Calculated properties

Formula, Symmetry, Case, experimental value, Theory, Remark, Result
CuHg2InSe4, I-42m, -, -, PBEsol, without LO-TO splitting, highest zone-center phonon frequency 198 cm-1
CoGe2, Pnnm, -, "CoGe2 (phase not stated): band gap = 0 eV (metallic, no gap)", optPBE-vdW, -, computed band gap 0.0 eV
HfIrCu, Cmcm, -, -, HSE06, -, elastic Debye temperature 280.8 K
EuMn2P2, P-3m1, constrained to the EuMn2As2 lattice, -, HSE12s, -, net magnetic moment 3.4 μB/atom
Mg2CoZn3, R-3m, -, -, HISS, -, bulk modulus 91 GPa
SnSi2, I-4m2, at 2 GPa, -, PET-OMAD-S (machine-learned potential), -, mean lattice thermal conductivity at 300 K 25.72 W/(m K); lattice thermal conductivity across the c axis at 300 K 29.51 W/(m K); mean lattice thermal conductivity at 300 K with a single isotope of each element 27.91 W/(m K)
VPtAl2, P4/mmm, -, -, HISS, -, density of states within about 0.2 eV of the Fermi level 0.530 states/eV per atom; mean Fermi velocity 4.272 10⁵ m/s; elastic constant C11 179.3 GPa; elastic constant C12 259.1 GPa; elastic constant C13 138.7 GPa; elastic constant C33 268.4 GPa
Mg2NbO3, C2/m, constrained to the Mg2VO3 lattice, -, PBEsol+DMFT, -, largest lasting moment of a d shell in the paramagnet 0.119 μB; largest instantaneous moment of a d shell 1.544 μB; mass enhancement of the quasiparticles 1.165